Calculated properties

r²SCAN+rVV10 run on R-3m Bi(0001) on Pm-3n Nb3Sn(111) finished: work of separation = 1.83 J/m², shortest distance across = 3.05 Å, contact potential = 0.0857 eV
r²SCAN+rVV10 run on P63/mmc BN(0001) on F-43m InP(110) finished: work of separation = 0.256 J/m², shortest distance across = 3.35 Å, interface dipole = -0.301 eV
r²SCAN+rVV10 run on Pnma TiSi(210) on Pm-3n V3Sn(100) finished: work of separation = 3.60 J/m², shortest distance across = 2.32 Å, contact potential = 0.825 eV
r²SCAN+rVV10 run on Ibam Na3AgO2(112) on F-43m GaAs(110) finished: work of separation = 1.11 J/m², shortest distance across = 1.86 Å, interface dipole = -2.29 eV